Compound	Symmetry	Case	Method	Remark	Energy of formation [eV per atom]	expt.
trigonal In3PAs2	P3m1	-	PET-OMat-S+D3(BJ) (machine-learned potential)	-	-0.17	-
orthorhombic Nb2AsP	Imm2	-	revPBE	doubtful: it includes the strain energy of another functional's geometry	-0.80	-
MgAl2S4	Fd-3m	-	RPBE	-	-1.17	-
orthorhombic Fe3Co	Cmmm	-	DFT-PBE	-	-0.01	-
monoclinic HfSnSe4	Pc	-	MACE-MPA-0 (machine-learned potential)	doubtful: it relaxed to a cell whose proportions differ from the given one's by over 8%	-0.69	-
trigonal Sc2Ge2Se2S3	P3m1	-	rev-vdW-DF2	-	-1.16	-
YGa2N3	Cmc21	-	PET-OMat-S (machine-learned potential)	-	-0.84	-
tetragonal SrSnP	P4/nmm	-	DFT-PBEsol	-	-0.78	-
BaSr3F8	Pm-3m	-	PET-MAD-S 1.6+D3(BJ) (machine-learned potential)	-	-4.29	-
monoclinic MgSn5O6	Pm	two-dimensional crystal, layer number N = 1	PBE+D3(BJ)	-	-1.41	-
tetragonal LiTaO3	P4/mbm	-	DFT-PBE	doubtful: it includes the strain energy of another functional's geometry	-2.71	LiTaO3 (hexagonal, R3c): formation enthalpy = -2.9418 eV/atom (298 K)
tetragonal In4As2PSb	P-42m	-	DFT-PBEsol	-	-0.14	-
monoclinic LaYNb2O8	C2	-	RPBE	doubtful: it includes the strain energy of another functional's geometry	-3.00	-
orthorhombic Cu2GeTe3	Imm2	-	DFT-PBEsol	-	-0.07	Cu2GeTe3 (phase not stated): formation enthalpy = -92 kJ/mol (298 K, EMF)
tetragonal WGeSi	I4mm	-	optB88-vdW	-	0.01	-
rhombohedral BeGeAs2	R3m	-	PET-MAD-S 1.6 (machine-learned potential)	-	-0.19	-